First-principles data

| Compound | Symmetry | Case | Theory | Magnetization M [μB/atom] |
|---|---|---|---|---|
| Mn6GaBi | P-6m2 | +1.6% uniaxial strain along [0001], other dimensions held | PBE | 1.35 |